{"formula": "gaseous Rh(dmae)2⁺", "case": "singlet, cation of: bis(2-dimethylaminoethoxo)rhodium", "xc": "ωB97X-D3(BJ)", "zero-point vibrational energy [eV]": 8.060}